r2SCAN+rVV10 predicts that C13H15NO6 (P-1, no. 2) has an average volume of carbon atoms by Bader partitioning of 9.3 Å³, an average volume of hydrogen atoms by Bader partitioning of 5.0 Å³, an average volume of oxygen atoms by Bader partitioning of 17.1 Å³ and an average volume of nitrogen atoms by Bader partitioning of 12.5 Å³.